[LAK on r2SCAN geometries] non-crystalline Ga-Zn oxide of metal composition Ga:Zn = 2:1, Ga atom (bonded to 4 O; 3.85 Å from the defect) at an O vacancy holding one H (charge -1; as H on metal; the missing O was bonded to 2 Ga and 1 Zn; nearest metals Ga at 1.8 Å, Ga at 1.9 Å, Ga at 3.1 Å, Ga at 3.1 Å and Zn at 3.3 Å) (remark: such values missed their lab check; a learned potential made the glass; metals trap two of the electrons): quadrupole coupling C_Q of ⁷¹Ga = -22.6 MHz
[LAK on r2SCAN geometries] amorphous In-Ga-Zn-O (In:Ga:Zn = 2:3:1), Ga atom (bonded to 4 O; 3.29 Å from the defect) at an O vacancy holding two H (charge +2; as one H on metal and a hydroxyl; the missing O was bonded to 1 In, 2 Ga and 1 Zn; nearest metals Ga at 1.8 Å, Ga at 2.3 Å, In at 2.4 Å, Zn at 2.8 Å and Ga at 3.4 Å) (remark: such values missed their lab check; a learned potential made the glass; the sign means little, as η is near 1): quadrupole coupling C_Q of ⁷¹Ga = 17.4 MHz
[r2SCAN] non-crystalline In-Ga oxide of metal composition In:Ga = 1:5, Ga atom (bonded to 5 O; 3.06 Å from the defect) at interstitial H (charge +1; as a hydroxyl; nearest metals Ga at 2.5 Å, In at 2.6 Å, Ga at 2.6 Å, Ga at 2.7 Å and In at 2.8 Å) (remark: such values missed their lab check; a learned potential made the glass): quadrupole coupling C_Q of ⁷¹Ga = 21.3 MHz, field-gradient asymmetry η = 0.61
[HSE06 on r2SCAN geometries] amorphous In-Ga oxide (In:Ga = 1:2), Ga atom (bonded to 5 O; 3.85 Å from the defect) at an O vacancy with one H 4.3 Å away (charge +1; as H on metal; the missing O was bonded to 1 In and 2 Ga; the metals nearest to the vacant site are Ga at 1.9 Å, In at 2.0 Å, Ga at 2.3 Å, In at 2.9 Å and Ga at 3.5 Å) (remark: such values missed their lab check; a learned potential made the glass): quadrupole coupling C_Q of ⁷¹Ga = -17.7 MHz